First-principles data

compound, symmetry, case, observed, functional, result
Ba7KO16Sr8, C2/m, -, -, r²SCAN0, computed energy gap 0.00 eV
Ag3BaCa, Cmcm, -, -, r²SCAN+rVV10, atomic volume 27.9 Å³ per atom
Cs2Sr3Cl8, C2/m, -, -, r²SCAN+rVV10, modulus of rigidity (G) 3 GPa; elastic modulus (E) 9 GPa
GdPd3, Pm-3m, (111) surface, -, r2SCAN, vacuum work function 3.96 eV
CoO2, Pnnm, -, -, r²SCAN+U, D_calc 6.03 g/cm3; decomposition energy (negative if stable) 128 meV/atom; total density of states (TDOS) at EF 0.02 per eV per atom
Zr8N5, R-3m, -, -, r2SCAN, D_calc 6.83 g/cm3; E_coh per atom 6.87 eV per atom; total density of states (TDOS) at EF 0.53 per eV per atom
C6Ga3Ti4, P63/mmc, -, -, r2SCAN, minimum swap energy ΔE_swap over pairs of unlike atoms 2.16 eV
N4ZnZr8, I4/m, -, -, r2SCAN, atomic volume 16.2 Å³ per atom
In2Te5 (diindium pentatelluride), C2/m, (20-1) face, -, r²SCAN+rVV10, γ_surf 0.16 J/m^2
CaInCrS4, Imma, -, -, HSE06, computed direct band gap 2.58 eV; computed Eg (with SOC) 2.58 eV
(221)-oriented InZn2Zr surface, P4/mmm, -, -, r2SCAN, γ_surf 1.52 J/m^2
ScP, P63/mmc, -, "ScP (Fm-3m): cohesive energy 1062 kJ/mol (heats of formation); ScP (NaCl type, Fm-3m): density 3.365 g/cm³ (powder, x-ray density)", r2SCAN, D_calc 3.29 g/cm3; decomposition energy (negative if stable) 57 meV/atom; E_coh per atom 5.34 eV per atom; total density of states (TDOS) at EF 0.11 per eV per atom
Cu2K2SnTe4, Fmm2, "neutral Te vacancy defect, Te-rich regime", -, r²SCAN+rVV10, formation energy E_f 1.41 eV
NiZnGa4, I4/mcm, -, -, r2SCAN, net magnetic moment μ 0.00 μB per atom
Mn2SiO4 (manganese orthosilicate), Pnma, -, -, HSE06, net magnetic moment μ 0.00 μB per atom
CaGa4O7, C2/c, -, -, r2SCAN, formation energy of a surface O vacancy 3.21 eV